| compound | system | method | remark | initial-state contribution to the O 1s binding energy shift from the average over O atoms in the defect-free film [eV] | initial-state chemical shift of the O 1s XPS binding energy from the same atom's defect-free value [eV] |
|---|---|---|---|---|---|
| amorphous InGaZnO4 | O atom (bonded to 2 In, 1 Ga and 1 Zn; 3.86 Å from the defect) at an O vacancy (charge +2; the missing O was bonded to 1 In and 3 Zn; nearest metals Zn at 2.0 Å, Zn at 2.1 Å, In at 2.3 Å, Zn at 2.6 Å and In at 3.2 Å) | r²SCAN | not checked against measurements; a learned potential made the glass; without the cell's charged background, about 0.2 eV higher per unit of positive charge; with the core hole its sign may differ | 0.44 | 0.23 |